Calculated properties

Ag2BaTeSe4 in I222 / r2SCAN+rVV10 / g(EF): 0.015 per eV per atom
ordered Ba0.2Sr0.8Te in I4/mmm / r2SCAN+rVV10 / effective hole mass parallel to the ab plane: 0.65 m_e / hole effective mass along c: 0.71 m_e
GaNiFeNb in I-4m2 / r2SCAN / magnetic moment: 0.00 μ_B/atom
Ga2Ba3Si2 in Immm / r2SCAN / real permittivity ε′ at 633 nm: 7.1 / absorptive part ε2 of the complex permittivity for 633 nm light: 14
Pt2RhO6 in C2/m / HSE06 / theoretical energy band gap: 1.14 eV
BaCe2NiS5 in I4/mcm / r2SCAN / maximum integrated spin magnetization within an atomic sphere: 1.23 μ_B / stabilization energy of the best altermagnetic state over the best competing magnetic state: -20 meV per magnetic atom
InTlGeCl6 in P312 / r2SCAN+rVV10 / distance to the convex hull: 52 meV atom⁻¹ / cohesive energy: 3.09 eV atom⁻¹ / D_calc: 3.76 g/cc / formation energy with SOC: -1.186 eV atom⁻¹
Na3AlP2O8 in C2/m / r2SCAN / mh* at 18° from [101]: 1.3 m_e / effective hole mass parallel to b: 1.5 m_e / mh* at 8° from [10−1]: 11 m_e
PdTe in Fm-3m / r2SCAN / L*: 93 / a*: -7 / color parameter b*: 36 / chroma in the CIE L*a*b* colour space: 37
PbPd2Dy2 in P4/mbm / r2SCAN / elastic constant C11: 137 GPa / elastic constant C12: 70.7 GPa / elastic constant C13: 73.0 GPa / elastic constant C33: 123 GPa / elastic constant C44: 35.0 GPa / elastic constant C66: 33.7 GPa
W3TiTl2O12 in R-3m / HSE06 / theoretical Eg (direct): 3.94 eV / theoretical energy gap including spin-orbit interaction: 3.74 eV / theoretical Eg^dir (with SOC): 3.86 eV
Sn2PdMg in Cmcm / r2SCAN / mean net atomic charge of Mg from Bader analysis: 1.53 e / mean net atomic charge of Pd from Bader analysis: -1.34 e / mean net atomic charge of Sn from Bader analysis: -0.10 e